formula; case; method; CN_eff(Nb); mean bond distance of Nb to its bonded neighbours [Å]; CN_eff(Hf); mean bond distance of Hf to its bonded neighbours [Å]; CN_eff(Mg); mean bond distance of Mg to its bonded neighbours [Å]
non-polar Pbcn phase of HfO₂ with 3.12% of the cations replaced by Mg and 6.25% by Nb; 0 GPa, Hf₂₉Nb₂MgO₆₄ quasirandom supercell, single configuration; r2SCAN+rVV10; 5.6; 1.982; 5.8; 2.078; 5.9; 2.101